Simulation summary

Calculations on an Ir$_{Ti}$ center in tetragonal perovskite lead titanate with DD-RSH-CAM yield a d$_{min}$(Ir–O), q = -1 of 2.01 Å, an Ir dopant offset from the lattice site at q = -1 of 0.37 Å, a d$_{min}$(Ir–O), q = -2 of 2.04 Å, an Ir dopant offset from the lattice site at q = -2 of 0.22 Å, a d$_{min}$(Ir–O), q = -3 of 2.03 Å and an Ir dopant offset from the lattice site at q = -3 of 0.28 Å.

With DFT (r2SCAN), we obtain for an Ir$_{Mg}$ center in orthorhombic ordered Mg$_{0.5}$Zn$_{0.5}$O (space group Pmc2$_{1}$) (alloy with an ordered atomic arrangement) a d$_{min}$(Ir–O), q = +3 of 1.87 Å, an Ir dopant offset from the lattice site at q = +3 of 0.37 Å, a d$_{min}$(Ir–O), q = +2 of 1.96 Å, an Ir dopant offset from the lattice site at q = +2 of 0.41 Å, a d$_{min}$(Ir–O), q = +1 of 2.03 Å and an Ir dopant offset from the lattice site at q = +1 of 0.42 Å.

Calculations on an Ir$_{Si}$ center in zircon-type ZrSiO$_{4}$ with DD-RSH-CAM yield a d$_{min}$(Ir–O), q = 0 of 1.84 Å, an Ir dopant offset from the lattice site at q = 0 of 0.01 Å, a d$_{min}$(Ir–O), q = -1 of 1.88 Å, an Ir dopant offset from the lattice site at q = -1 of 0.08 Å, a d$_{min}$(Ir–O), q = -2 of 1.93 Å and an Ir dopant offset from the lattice site at q = -2 of 0.54 Å.

With hybrid DFT (HSE06), we obtain for an Ir$_{Ga}$ center in corundum-type gallium oxide a d$_{min}$(Ir–O), q = 0 of 2.03 Å and an Ir dopant offset from the lattice site at q = 0 of 0.14 Å.